W2CO (P3m1), (11-20) surface, 4.4 Å film / DFT (r2SCAN) / work function: 3.5 eV